{"compound": "tetragonal TaAs (001)/orthorhombic SrCO3 (101)", "method": "r2SCAN+rVV10 with HSE06 band edges", "remark": "this method failed a lab check: a barrier's change between two metals on one substrate", "E_c − E_F at the interface [eV]": 3.74, "E_F − E_v at the interface [eV]": 2.66}
{"compound": "trigonal GdAg2InO4", "space_group": "No. 164", "method": "r2SCAN + spin-orbit coupling", "magnetocrystalline anisotropy constant [MJ/m³]": 0.19, "anisotropy energy E_ani [meV per magnetic atom]": 0.15}
{"compound": "cubic Ba12SrAg6", "space_group": "No. 204", "method": "r2SCAN meta-GGA", "asymmetry parameter η of the Ag EFG tensor": 0.04}
{"compound": "enargite-type Cu3PSe4", "system": "Cr_Cu, on the 2a site, fractional coordinates 0, 0.15, 0", "method": "HSE06 hybrid DFT", "(1+/0) donor level above the valence band [eV]": 0.20, "(1+/0) donor level below the conduction band [eV]": 0.86}
{"compound": "tetragonal Ag2GaBS4", "space_group": "No. 82", "method": "r2SCAN meta-GGA", "rms displacement of S along c at 298 K [Å]": 0.112, "root-mean-square displacement of sulfur perpendicular to the c axis at 298 K [Å]": 0.096}
{"compound": "monoclinic La2Ir2Si", "space_group": "No. 15", "method": "r2SCAN meta-GGA", "size of the Ir NMR quadrupolar coupling C_Q [MHz]": 869, "highest zero-field quadrupole resonance frequency of the Ir nuclei [MHz]": 446}
{"compound": "orthorhombic Ni2Mn3O8", "space_group": "No. 31", "method": "r2SCAN meta-GGA", "Curie transition temperature [K]": 206, "mean-field ordering temperature [K]": 316, "spin-wave stiffness [meV Å²]": 190, "A_exch [pJ/m]": 2.9}
{"compound": "orthorhombic CrRu3", "space_group": "No. 44", "method": "r2SCAN + spin-orbit coupling", "μ_orb of Cr (spins ∥ b) [μ_B]": 0.001, "m_L(Cr) with the spin axis along [1 0 −0.46] [μ_B]": 0.010}